DFT results

Formula & Symmetry & Theory & Result \\
\hline
Rb2IrCl2F4 & C2/m & DFT-r2SCAN & main component V$_{zz}$ of the EFG tensor at Ir -41.5 ×10²¹ V/m²; η$_{Q}$(Ir) 0.11 \\
Pd2IrSe2 & Ibam & DFT-r2SCAN & main component V$_{zz}$ of the EFG tensor at Ir 9.16 ×10²¹ V/m²; η$_{Q}$(Ir) 0.28; magnitude of C$_{Q}$(Ir) 181 MHz; highest ν$_{NQR}$(Ir) 91.6 MHz \\
Ba$_{12}$Au$_{6}$N & No. 148 & DFT-r2SCAN & main component V$_{zz}$ of the EFG tensor at Au 14.8 ×10²¹ V/m²; η$_{Q}$(Au) 0.50; magnitude of C$_{Q}$(Au) 195 MHz; highest ν$_{NQR}$(Au) 102 MHz \\
InAuCa$_4$N$_2$ & Amm2, no. 38 & DFT-r2SCAN & main component V$_{zz}$ of the EFG tensor at Au -34.7 ×10²¹ V/m²; η$_{Q}$(Au) 0.26; magnitude of C$_{Q}$(Au) 459 MHz; highest ν$_{NQR}$(Au) 232 MHz \\
ScPtIn$_{4}$ & No. 63 & DFT-r2SCAN & main component V$_{zz}$ of the EFG tensor at Pt 7.05 ×10²¹ V/m²; η$_{Q}$(Pt) 0.06 \\
Ir$_{2}$VSi & No. 123 & DFT-r2SCAN & main component V$_{zz}$ of the EFG tensor at Si -1.26 ×10²¹ V/m²; η$_{Q}$(Si) 0.13 \\
BeHgTe2 & Pna21 & r2SCAN+rVV10 & main component V$_{zz}$ of the EFG tensor at Hg 3.84 ×10²¹ V/m²; η$_{Q}$(Hg) 0.57; magnitude of C$_{Q}$(Hg) 35.9 MHz; highest ν$_{NQR}$(Hg) 18.9 MHz \\
Ca$_{3}$IrZn & No. 14 & DFT-r2SCAN & main component V$_{zz}$ of the EFG tensor at Ir -15.6 ×10²¹ V/m²; η$_{Q}$(Ir) 0.57; magnitude of C$_{Q}$(Ir) 309 MHz; highest ν$_{NQR}$(Ir) 162 MHz \\